ωB97M-V//PBE0-D3(BJ) gives gaseous VCp2 a ground-state spin multiplicity of 4.
ωB97M-V//ωB97X-D3(BJ) predicts that gaseous CoCp(CO)(NH3)⁻ (in loosely held pieces, anion of: ammine(carbonyl)(cyclopentadienyl)cobalt) (remark: spin-contaminated) has a ground-state spin multiplicity of 2.
ωB97M-V//ωB97X-D3(BJ) predicts that gaseous Ir(SiH3)(CO)2 (name: dicarbonyl(silyl)iridium) has a ground-state spin multiplicity of 1.
ωB97M-V//ωB97X-D3(BJ) gives gaseous La(iPr-fmd)⁻ (anion of: (N,N'-diisopropylformamidinato)lanthanum) a ground-state spin multiplicity of 2.
ωB97M-V//ωB97X-D3(BJ) predicts that gaseous Zn(OSiMe3)⁺ (rearranged, cation of: (trimethylsiloxo)zinc) has a ground-state spin multiplicity of 1.
ωB97M-V//ωB97X-D3(BJ) gives gaseous SnCl2(NEt2)⁺ (in loosely held pieces, cation of: dichloro(diethylamido)tin) a ground-state spin multiplicity of 1.
ωB97M-V//ωB97X-D3(BJ) gives gaseous IrS3⁻ (anion of: iridium trisulfide) a ground-state spin multiplicity of 3.
ωB97M-V//ωB97X-D3(BJ) predicts that gaseous Mo(SiH3)Cl3 has a ground-state spin multiplicity of 3.
ωB97M-V//ωB97X-D3(BJ) predicts that gaseous PtCl(CO)⁻ (anion of: carbonylchloroplatinum) has a ground-state spin multiplicity of 1.
ωB97M-V//ωB97X-D3(BJ) predicts that gaseous MoI4⁺ (cation of: molybdenum tetraiodide) has a ground-state spin multiplicity of 2.
ωB97M-V//ωB97X-D3(BJ) predicts that gaseous Br2 (name: bromine) has a ground-state spin multiplicity of 1.
ωB97M-V//ωB97X-D3(BJ) predicts that gaseous IrClBr (name: bromochloroiridium) has a ground-state spin multiplicity of 4.
ωB97M-V//ωB97X-D3(BJ) predicts that gaseous RuO2Br2⁻ (anion of: dibromodioxoruthenium) has a ground-state spin multiplicity of 2.
ωB97M-V//ωB97X-D3(BJ) predicts that gaseous W(CO)4(NH3)⁺ (cation of: amminetetracarbonyltungsten) has a ground-state spin multiplicity of 2.
ωB97M-V//PBE0-D3(BJ) gives gaseous V(NHMe)4 a ground-state spin multiplicity of 2.
ωB97M-V//PBE0-D3(BJ) predicts that gaseous TaEt3 (remark: a ground state's spin is unsure) has a ground-state spin multiplicity of 1.